Simulation summary

SiOCH, modeled as methylated amorphous SiO₂ with 2.8 Si-CH₃ and 1.4 OH per nm², reaction C3H9Si* + H2 → C3H10Si + H* at a full inhibitor layer of (diethylamino)trimethylsilane (bound by SiMe3(NEt2) + H* → SiC3H9* + C4H11N; 0.7 per nm²), surface cell area 1.45 nm², p = 10 Pa by transition-state theory on rev-vdW-DF2//r2SCAN+rVV10 (remark: r2SCAN+rVV10 missed its lab check on layers' densities and losses; one patch of a glass that a learned potential made; the slab may have a lower form) => activation energy for reaction out of the adsorbed state from the Arrhenius equation at 250 °C 2.54 eV, log k (base 10, k in s⁻¹) for the surface reaction from the adsorbed state at 250 °C -14.0, log10 of the rate constant of the reverse reaction in s⁻¹ at 250 °C -2.6, Arrhenius activation energy of the gaseous product's desorption step, 250 °C 0.34 eV, 250 °C desorption rate constant of the gaseous product, as log10(k/s⁻¹) 12.5, log10 of the reaction probability per impingement at T = 250 °C -26.9
amorphous Al2O3 with 7.2 OH per nm², reaction O-H* + MoCl5 → O-MoCl4* + HCl at a full inhibitor layer of HCOOH (bound by HCOOH + OH* → CHO2* + H2O; 4.5 per nm²), less one molecule per cell,, 1.11 nm² cell, gas at 10 Pa by transition-state theory on r2SCAN+rVV10 (remark: not checked against measurements; one patch of a glass that a learned potential made; the slab has a lower form; with estimated vibrations) => activation energy for reaction out of the adsorbed state from the Arrhenius equation at 400 °C 2.07 eV, log10 A (s⁻¹), reaction from the adsorbed state, 400 °C 13.2, log k (base 10, k in s⁻¹) for the surface reaction from the adsorbed state at 400 °C -2.3, log10 of the rate constant of the reverse reaction in s⁻¹ at 400 °C 4.8, log10 of the reaction probability per impingement at T = 400 °C -8.5
clean TiN(100) surface, reaction Mo(PhEt)2 → Mo(PhEt)* + PhEt* (Mo(PhEt)2 = bis(ethylbenzene)molybdenum) at a full inhibitor layer of acetic acid (bound by AcOH → C2H3O2* + ½ H2; 5.6 per nm²), less one molecule per cell,, surface cell area 1.78 nm², p = 10 Pa by transition-state theory on r2SCAN+rVV10 (remark: not checked against measurements; a spectator ligand has slipped on or left its metal; from a constrained structure, not a true saddle; with estimated vibrations) => activation energy for reaction out of the adsorbed state from the Arrhenius equation at 250 °C 2.74 eV, log10 A (s⁻¹), reaction from the adsorbed state, 250 °C 12.8, log k (base 10, k in s⁻¹) for the surface reaction from the adsorbed state at 250 °C -13.5, log10 of the rate constant of the reverse reaction in s⁻¹ at 250 °C -14.3, log10 of the reaction probability per impingement at T = 250 °C -22.7
clean Co(0001) surface, reaction Ru(EtCp)2 → C14H17Ru* + H* (by C-H scission; Ru(EtCp)2 = bis(ethylcyclopentadienyl)ruthenium) at a full inhibitor layer of acetic acid (bound by AcOH → C2H3O2* + ½ H2; 6.8 per nm²), surface cell area 1.47 nm², p = 10 Pa by transition-state theory on optB88-vdW//r2SCAN+rVV10 (remark: not checked against measurements; an unconfirmed saddle; the inhibitors move aside, over an unknown barrier; with estimated vibrations) => activation energy for reaction out of the adsorbed state from the Arrhenius equation at 250 °C 1.94 eV, log k (base 10, k in s⁻¹) for the surface reaction from the adsorbed state at 250 °C -5.6, log10 of the rate constant of the reverse reaction in s⁻¹ at 250 °C 10.1, log10 of the reaction probability per impingement at T = 250 °C -17.3